Simulation summary

Al(Me-amd)(C2H5)2 adsorbed on Al-terminated NiAl(100), Me-amd: N,N'-dimethylacetamidinate | optB88-vdW//rev-vdW-DF2 (remark: the same calculation in rev-vdW-DF2 missed its lab check on binding energies; a bond is so stretched that an adsorbate may be little more than its pieces) | adsorption Gibbs free energy ΔG_ads(T, p) at T = 200 °C and p = 10 Pa, harmonic approximation: -1.52 eV | adsorption Gibbs free energy ΔG_ads(T, p) at T = 300 °C and p = 10 Pa, harmonic approximation: -1.14 eV | adsorption Gibbs free energy ΔG_ads(T, p) at T = 400 °C and p = 10 Pa, harmonic approximation: -0.76 eV
C2H6 adsorbed on Al/Ru-terminated RuAl(110) | rev-vdW-DF2 (remark: this method missed its lab check on binding energies) | adsorption Gibbs free energy ΔG_ads(T, p) at T = 200 °C and p = 10 Pa, harmonic approximation: 0.65 eV | adsorption Gibbs free energy ΔG_ads(T, p) at T = 300 °C and p = 10 Pa, harmonic approximation: 0.85 eV | adsorption Gibbs free energy ΔG_ads(T, p) at T = 400 °C and p = 10 Pa, harmonic approximation: 1.06 eV